When Tc at the Ga position in monoclinic gallium oxide (charge +2, spin 1, on the Ga site with 6 O at a mean 2.00 Å, about C1 symmetry, nucleus: Ga with 6 O at 1.91 to 2.16 Å, 3.14 Å from the atom with the most spin) is calculated with DD-PBE0 on HSE06 geometries (remark: the isotropic part lacks core polarization), the isotropic ⁶⁹Ga hyperfine coupling a is 41.5 MHz and the axial ⁶⁹Ga hyperfine coupling b (A∥ = a + 2b) is 1.88 MHz. When F_N-As_N in hexagonal GaN (charge +1, spin 1/2, about C1 symmetry, nucleus: Ga with 2 N at 1.92 Å and 1 As at 2.28 Å, with the most spin) is calculated with hybrid DFT (HSE06) (remark: this charge is never the stable one; the isotropic part lacks core polarization), the isotropic ⁶⁹Ga hyperfine coupling a is 1298 MHz and the axial ⁶⁹Ga hyperfine coupling b (A∥ = a + 2b) is 85.3 MHz. When O_As-As_Ga in zinc-blende GaAs (space group F-43m) (charge 0, spin 1/2, about C3v symmetry, nucleus: Ga with 4 As at 2.45 to 2.49 Å, 6.82 Å from the atom with the most spin, mean of 6 alike) is calculated with PBEsol on HSE06 geometries (remark: this charge is never the stable one; the cell is far too small for this state; the isotropic part lacks core polarization), the isotropic ⁶⁹Ga hyperfine coupling a is 105 MHz and the axial ⁶⁹Ga hyperfine coupling b (A∥ = a + 2b) is 1.58 MHz.